- added In atom in a-Ta2O5, E_F at midgap: DD-PBE0 on r2SCAN geometries (remark: not checked against measurements; a learned potential made the glass) thermodynamically stable charge state 3 e
- gaseous isocyanic acid (HNCO), N atom (bonded to H and C), isolated molecule: r2SCAN+rVV10 bond distance R(N–H) 1.01 angstrom, bond distance R(N–C) 1.21 angstrom
- Si(110) surface with Cl termination, reaction GeH4(g) + Cl* → H* + GeH3Cl(g) (exchange with a surface group; the two bonds swap partners) at a surface Si atom, cell cross-section 1.25 nm² parallel to the surface: rev-vdW-DF2//r2SCAN+rVV10 (remark: not checked against measurements; includes the strain of a crowded layer) E_a (relative to the adsorbed state) 2.25 eV, transition-state energy relative to the separated reactants 2.08 eV, reverse activation energy from the adsorbed products 2.57 eV, overall barrier height, largest energy difference between any state and a later, higher one, counting desorption 2.25 eV
- clean Mo(110) surface, dicarbonyl(methylcyclopentadienyl)(nitrosyl)molybdenum adsorbed on a full inhibitor layer of acetic acid (bound by AcOH → C2H3O* + O* + ½ H2; 3.9 per nm²), cell footprint 1.54 nm²: transition-state theory on rev-vdW-DF2//r2SCAN+rVV10 (remark: not checked against measurements; with estimated vibrations) activation energy of non-dissociative desorption at 250 °C (Arrhenius) 0.52 eV, base-10 logarithm of the rate constant for desorption of the intact molecule in s⁻¹ at 150 °C 11.7, base-10 logarithm of the rate constant for desorption of the intact molecule in s⁻¹ at 250 °C 12.9
- single Rh atom on freestanding monolayer 1H-MoSe2 with an O_Se substitutional defect in the upper face: r2SCAN+rVV10 (remark: not checked against measurements) ΔE‡ for downward passage through the sheet, relative to the landing site on the upper face 1.69 eV, ΔE‡ for upward passage through the sheet, relative to the landing site on the lower face 1.88 eV
- interstitial H in amorphous In-Ga oxide (In:Ga = 3:1), mean over sites: DD-PBE0 (remark: a learned potential made the glass; not checked against measurements; in r2SCAN it would probably ionise first at some sites) lowest elementary-step migration energy of metal-bound H to another metal, charge -1 0.76 eV
- an O vacancy near the interface of orthorhombic Hf0.5Zr0.5O2(100) on amorphous SiO2, 4.4 Å into the amorphous SiO2 from interface 1, at a site bonded to 2 Si, Fermi level at the VBM of orthorhombic Hf0.5Zr0.5O2, against O2 molecules: DFT-HSE06 (remark: one site in one model; not checked against measurements) formation energy of the +1 charge state 1.64 eV, formation energy of the 0 charge state 5.80 eV
- a 4-atom Ni cluster on bare GaN(10-10), lowest form found, unreacted with the surface: DFT-PBEsol (remark: the same calculation in r2SCAN+rVV10 missed its lab check) binding energy per atom relative to isolated adatoms (positive = bound) 0.83 eV, detachment energy of one atom to an isolated adatom 1.07 eV, energy per atom relative to the bulk metal 1.36 eV, E_bind per atom, free-atom reference (positive = stable) 4.10 eV, E_2 + E_2 − E_N (adsorbed clusters, N the total number of atoms) 1.11 eV
- Ir(111), with a quarter layer of O in fcc hollows (2×2), I atom (bonded to Hf, and to 2 Ir of the surface; one of 2 alike) of intact adsorbed HfI4, coverage 0.98 per nm²: r2SCAN on r2SCAN+rVV10 geometries (remark: partly dissociated, with a bond stretched by over 18%; at best metastable, as a reacted form is lower; a bond of the surface opens) net Bader charge of the iodine atom in the ground state -0.12 e, Bader charge of I with the core hole (hole charge included) 0.11 e, extra electrons in the adsorbate's Bader volumes with the core hole relative to the ground state (overestimate of charge transfer) 0.83, max–min spread in initial-state I 3d5/2 chemical shifts among like atoms 0.05 eV
- ScPtIn (space group P-62m), r2SCAN-optimized geometry: r2SCAN + spin-orbit coupling + Boltzmann transport with a constant mean free path (remark: not checked against measurements) transverse ordinary magnetoresistance Δρ/ρ_0 (three-axis mean, B × mean free path = 100 T·nm) 0.82 %, transverse ordinary magnetoresistance Δρ/ρ_0 (three-axis mean, B × mean free path = 1000 T·nm) 21 %, orbital contribution to the longitudinal magnetoresistance at Bλ = 100 T nm, averaged over x, y and z 0.33 %, orbital contribution to the longitudinal magnetoresistance at Bλ = 1000 T nm, averaged over x, y and z 7.7 %
- HfO2(001) (monoclinic phase, bare surface), etch step (*Cl)3(*O)(*OH)HfCl → the surface without it + HfCl4(g) (HfCl4 leaving; once the site has reacted with 4 HCl), simulation cell with a 1.06 nm² cross-section parallel to the surface: RPBE//r2SCAN+rVV10 (remark: not checked against measurements; a lower path may exist; it's only for a move to another site; the saddle may be that of another motion; the surface is metastable, as it has a lower form) energy barrier referenced to an intermediate -0.17 eV, reverse activation energy from the adsorbed products 2.25 eV, maximum energy climb along the path through desorption, from any state to a later one 0.72 eV
- gaseous MoO2Cl(NEtMe), name: chloro(ethylmethylamido)dioxomolybdenum: r2SCAN-D4//ωB97X-D3(BJ) (remark: not checked against measurements) vertical ionization energy 9.18 eV, VEA 0.50 eV, AEA 1.44 eV, anion VDE 2.25 eV
- third transition state for Si–N bond breaking in silicon nitride wet etching by aqueous NH2O⁻ (cluster model Si(NHSiH3)2F-NHSiH3), 3 further explicit waters, etchant at 1 mol/L, associative path; at this point: Si-N breaks: ωB97M-V/SMD//B3LYP-D4 Wiberg bond index (WBI) for the Si-N bond to the departing group 0.14, IAO partial charge of the central Si 1.85 e, net atomic charge of the leaving N from IAO population analysis -1.02 e
- 4H polytype of SiC (P6₃mc) with gallium substituted for 2.78% of its carbon atoms (1.3×10²¹ dopants per cm³), dopants: neutral and periodic, site: hexagonal, neighbors: 4 Si, lattice: undoped r2SCAN, site symmetry: 3m, SOC: off: LAK on r2SCAN geometries (remark: not checked against measurements; another form is close in energy, and other methods may prefer it; the valence band edge is ill-defined) theoretical mean energy of the second-lowest minority-spin impurity band in the gap (above the valence band edge) 1.06 eV, theoretical bottom of the second-lowest minority-spin impurity band in the gap (above the valence band edge) 0.76 eV, theoretical top of the second-lowest minority-spin impurity band in the gap (above the valence band edge) 1.79 eV, filling of the second-lowest minority-spin impurity band in the gap 81 %, share on Ga of the second-lowest minority-spin impurity band in the gap 31 %, 2nd-lowest minority-spin in-gap IB weight on Ga's neighbors 28 %
- an O vacancy near the interface of amorphous SiO2 on amorphous InGaZnO4, 4.3 Å into the amorphous SiO2 from interface 2, at a site bonded to 2 Si: DFT-r2SCAN (remark: one site in one model; one charge is only metastable; includes a wider rearrangement of the stack; not converged with the cell's size; the same calculation in HSE06 missed its lab check) (+2/+1) charge transition level above the VBM of amorphous InGaZnO4 3.66 eV, (+2/0) charge transition level above the VBM of amorphous InGaZnO4 2.10 eV
- O substituting for one Si atom in the top layer of the Co/Si-terminated CoSi(100) surface, O displaced from the lattice site after relaxation: BEEF-vdW on rescaled rev-vdW-DF2 geometries (remark: the same calculation in rev-vdW-DF2 missed its lab check on pure metals; the clean slab may be magnetic) O-for-Si substitutional energy with μ(O) = E(H2O, gas) − E(H2, gas) and μ(Si) = E(solid Si) per atom 2.15 eV